With HISS, we obtain for a Si vacancy near the pseudomorphic Si0.75Ge0.25/Si(001) interface (depth 7.5 Å in Si (interface 1), site coordinated by 4 Si) (remark: one site in one model; one charge is only metastable; the same calculation in HSE06 missed its lab check) a (+2/+1) charge transition level above the VBM of Si0.75Ge0.25 of -0.10 eV. With HSE, we obtain for a V_Si defect in the near-interface region of SiO2-on-Si0.75Ge0.25(001) with Si0.75Ge0.25 pseudomorphically strained to Si (8.9 Å deep in Si0.75Ge0.25 from interface 2, site coordinated by 1 Ge and 3 Si) (remark: one site in one model; one charge is only metastable; not converged with the cell's size; this method missed its lab check) a (+2/+1) charge transition level above the VBM of Si0.75Ge0.25 of -0.32 eV, a CTL (+2/+1) depth below the Si0.75Ge0.25 CBM of 1.23 eV, a +2/+1 CTL referenced to the VBM of amorphous SiO2 of 4.10 eV, a depth of the (+2/+1) defect level below the conduction band edge of amorphous SiO2 of 3.37 eV, a (+1/0) charge transition level above the VBM of Si0.75Ge0.25 of -0.11 eV and a CTL (+1/0) depth below the Si0.75Ge0.25 CBM of 1.03 eV. With r²SCAN, we obtain for a Si vacancy with added H near the interface of HfO2/SiO2 on Si0.75Ge0.25(001) strained to Si (3.1 Å into the Si0.75Ge0.25 from interface 1, the upper (001) face of Si0.75Ge0.25 against SiO2) (remark: one site in one model; one charge is only metastable; the same calculation in HSE06 missed its lab check) a (+1/0) charge transition level above the VBM of Si0.75Ge0.25 of -0.28 eV and a (-1/-2) charge transition level above the VBM of Si0.75Ge0.25 of 0.73 eV.